| crystal | symmetry | method | mean distance from Cd to its 12 nearest neighbours [Å] |
|---|---|---|---|
| Mg5CdGa2 | Amm2, #38 | PBEsol | 3.115 |
| Pd4Cd3Ag2 | Immm, #71 | r2SCAN | 2.883 |
| Pd4Cd2Ag3 | Immm, #71 | r2SCAN | 2.882 |
| MgCd2Y3Cu3 | Amm2, #38 | r2SCAN | 3.086 |
| Mg6Pt8ZnCd | Cmmm, #65 | r2SCAN | 2.844 |
| Pt4Zn2CdAl | Amm2, #38 | r2SCAN | 2.786 |